crystal, space group, case, theory, formation energy [eV per atom]
Mg39O40Pb, "Fmmm, #69", -, r²SCAN, -2.9
Cs2Th3Ir7Si7, Amm2, -, r2SCAN+rVV10, -0.9
Ag2SnTeSe2, Cmc21, no spin, r2SCAN+rVV10, -0.2
InReTaTi, "P4/nmm, #129", -, r²SCAN, -0.3